According to r²SCAN, cubic HfZrIr₆B (space group F4̄3m) ((001) plane strained biaxially by +3%, remaining dimensions unchanged) has an average nearest-neighbor distance of 2.288 Å, a minimum first-shell coordination distance d_min of Hf of 2.896 Å and a longest Hf bond length in the first coordination shell of 2.939 Å.